| Compound | Symmetry | System | Method | Remark | Result |
|---|---|---|---|---|---|
| Cu₃Sn | P6₃/mmc | (0001) surface plane, film thickness 6.4 Å | GGA-PBEsol | - | density of electronic states g(E) within roughly 0.2 eV on either side of the Fermi level 0.395 states/eV per atom |
| Zn₈Se₄TeS₃ | R3m | - | SevenNet-0+D3(BJ) (machine-learned potential) | - | arithmetic mean of the Voigt and Reuss shear moduli 20.72 GPa; polycrystalline Young's modulus (Hill) 56.24 GPa; elastic stiffness coefficient c11 98.69 GPa; elastic stiffness coefficient c12 50.88 GPa; elastic stiffness coefficient c13 45.86 GPa; elastic stiffness coefficient c33 106.7 GPa |
| GeO | - | sheet | LAK | - | electron affinity 2.69 eV |
| InSiTe3 | P-31m | sheet, 2 layers | PBEsol+D3 | - | ionisation energy 5.16 eV |
| ZnGa₂S₂Se₂ | P1 | - | HSE06 hybrid DFT | - | effective mass of electrons 0.20 m₀ |
| Li₂US₃ | C2/m | neutral S self-interstitial (Sᵢ), 36-atom supercell, referenced to the pure elements | r2SCAN meta-GGA | doubtful: it includes the strain energy of another functional's geometry | E_f 1.19 eV |
| In₂Ga₃As₃Sb₂ | Cm | neutral Ga antisite on the In site (Ga_In), cell size N_atoms = 30 | rev-vdW-DF2 | - | calculated occupied-unoccupied gap 0.000 eV |
| TiNb₂C₂ | C2/c | substitutional Zr on the Ti site (Zr_Ti), 1 out of 6 | OFR2 | doubtful: it includes the strain energy of another functional's geometry | substitution energy 0.23 eV |
| PbCdSn₂Se₂S₂ | C2/m | - | CAM-B3LYP | doubtful: it includes the strain energy of another functional's geometry | alloy formation enthalpy from the C2/m parent compounds PbCdSn₂Se₄ and PbCdSn₂S₄ 2.718 meV atom⁻¹ |
| Sn₃Ge₄ | Cm | neutral Sn vacancy (V_Sn) (site 1 of 6), Ge-rich case, periodic cell with 42 atoms | MACE-MPA-0 (machine-learned potential) | doubtful: a label or description may not fit the structure that was computed | E_f 0.24 eV |
| TaMoS₃Se | Pmc2₁ | two-dimensional structure, 2 monolayers | HSE06+D3(BJ) | - | density of electronic states g(E) within roughly 0.2 eV on either side of the Fermi level 0.274 states/eV per atom |
| CaHfN₂ | R3̄m | - | optB88-vdW | - | calculated largest energy gap near the Fermi level 0.571 eV; calculated occupied-unoccupied gap 0.571 eV |
| AuCuF₆ | P2₁/c | (0 1 0) surface plane, film thickness 5.5 Å | HISS | - | calculated bandgap energy 2.36 eV |
| Mg14NiSn | Amm2 | neutral Mg vacancy (site 2 of 7), 32-atom cell | r2SCAN meta-GGA | - | density of electronic states g(E) within roughly 0.4 eV on either side of the Fermi level 0.375 states/eV per atom |
| CaRhZn | Pnma | - | SevenNet-0 (machine-learned potential) | - | arithmetic mean of the Voigt and Reuss shear moduli 19.88 GPa; polycrystalline Young's modulus (Hill) 54.69 GPa; Poisson's ratio (Voigt–Reuss–Hill average) 0.376; longitudinal acoustic velocity (polycrystalline average) 4.130 km/s; shear sound speed (polycrystalline) 1.842 km/s; Debye temperature from elastic wave velocities 229.2 K |
| Ga₂Al₂N₃P | R3m | substitutional Hg on the Al site (Hg_Al) (3-fold site), 1 out of 8 | r²SCAN+SOC | doubtful: it includes the strain energy of another functional's geometry | substitution energy 2.97 eV |